With optB88-vdW//r2SCAN+rVV10, we obtain for the reaction O-H* + MoF6 → O-MoF5* + HF on aminated m-HfO2(001) slab carrying bridge-bonded NH2 (3.8 nm⁻²) and bridge-bonded OH (3.8 nm⁻²) (1.06 nm² cell) (remark: r2SCAN+rVV10 missed its lab check on barriers; a lower path may exist; includes a surface proton's move; the slab has a lower form) an activation barrier (from the adsorbed state) of 0.74 eV.